{"formula": "bare MgO(100)", "case": "band of the antisymmetric N-C stretch of CH3 bonded to N (one mode per cell) at the reacting site after the step SiMe3(NMe2) → SiMe3* + NMe2*, 1.4 nm² cell", "xc": "rev-vdW-DF2", "remark": "such values missed their lab check in r2SCAN+rVV10; the product may have lower forms", "harmonic wavenumber [cm-1]": 1133}
{"formula": "zircon (ZrSiO₄)", "case": "La dopant on a Zr site complexed with a P dopant on a Si site (La_Zr–P_Si), charge 0, C2v symmetry, local vibrational mode: the only one", "xc": "HSE06 at r2SCAN's lattice", "remark": "its lab check passed, but had no case like this; may lie within the host's longitudinal optical band", "harmonic wavenumber [cm-1]": 1139}
{"formula": "bare ruthenium (0001) substrate", "case": "band of the skeletal bend at C bonded to O, two Ru and W (mixed with the skeletal bend at C bonded to O and W; skeletal bend at W bonded to five C and four Ru; the highest in wavenumber of 3 such; one mode per cell) at the reacting site before the step W(CO)5* → W(CO)4* + CO* (earlier: W(CO)6 dissociates at its bond to CO), cell area 1.0 nm²", "xc": "r2SCAN+rVV10", "remark": "such values missed their lab check in r2SCAN+rVV10", "harmonic wavenumber [cm-1]": 528}
{"formula": "(110)-oriented silicon with hydrogen surface termination outside the reaction site", "case": "band of the Ge-H stretch of GeH bonded to Ge and two Si (one mode per cell) at the reacting site after the step GeH4(g) → GeH3* + H* (at two bonded surface atoms (bare Ge and bare Ge)), cell area 1.3 nm²", "xc": "PBEsol", "remark": "the product may have lower forms", "harmonic wavenumber [cm-1]": 1997}